Computed values

At the r²SCAN+D3(BJ) level, a free-standing 2D crystal of ordered PtS0.5Se1.5 (P2_1/m) (1 monolayer) shows an electron affinity of 4.41 eV.

According to PET-OMat-S (machine-learned potential), the (11-20) facet of In2Ga2N3As (R3m) (t_film = 8.9 Å) has a surface energy of 0.66 J/m2.

At the DFT (r2SCAN) level, Zr2AsN (P4/mmm) shows a density of states within about 0.2 eV of the Fermi level of 0.426 states/eV per atom and a mean Fermi velocity of 7.589 10⁵ m/s.

At the hybrid DFT (HSE06) level, the (010) facet of W-Ga-Al compound W2Ga2Al7 (C2/m) (t_film = 4.1 Å) shows a calculated band gap of 0.00 eV.